Computed values

- rhombohedral LAO, hydrogen–calcium defect pair (H$_{i}$–Ca$_{La}$), in its lowest form at each charge: DFT-HSE06 (remark: rough, as the host's stress is far from linear; not checked against measurements) pressure coefficient of the transition level's height above the valence band (+1/0) -5 meV/GPa, pressure coefficient of the transition level's depth below the conduction band (+1/0) -4 meV/GPa